Within HSE06, a (010)-oriented surface of La2YScO6 (P2_1/c, no. 14) (d_slab = 5.9 Å) is found to have a calculated E_g of 4.36 eV.

Within LDA, a (10-10)-oriented surface of Mg2FeGa3 (P6_3/mmc, no. 194) (d_slab = 4.5 Å) is found to have a calculated E_g of 0.00 eV.

Within r²SCAN+rVV10, a (100)-oriented surface of TaNb3C2 (Pmn2_1, no. 31) (d_slab = 7.7 Å) is found to have a calculated E_g of 0.00 eV.

Within HSE06, a (100)-oriented surface of PdAl3 (Pnma, no. 62) (d_slab = 16.8 Å) is found to have a calculated E_g of 0.00 eV.

Within HSE06, CuCdAlS3 (Cm, no. 8) is found to have a calculated E_g of 1.93 eV.

Within HSE06, MgCrO3 (R-3, no. 148) (remark: doubtful) is found to have a calculated E_g of 0.23 eV.

Ta5VCr2 (I4/mmm, no. 139) was studied in r2SCAN, where its calculated E_g equals 0.00 eV.

Within LDA, a (100)-oriented surface of PtGaS (P2_1, no. 4) (d_slab = 11.0 Å) (remark: doubtful: the gap is so narrow that the bands may be crossed or inverted) is found to have a calculated E_g of 0.10 eV.

Co2Ru4Ge2Si (Amm2, no. 38) was studied in HISS, where its calculated E_g equals 0.00 eV.

The (110) surface of MgIrAgIn (F-43m) (9.1 Å film) was studied in HSE06, where its calculated E_g equals 0.00 eV.

Within HISS, TaNb7N12 (Pm) is found to have a calculated E_g of 0.00 eV.

SrRh2O6 (P-31m, no. 162) was studied in r²SCAN+D3(BJ)-ATM, where its calculated E_g equals 0.00 eV.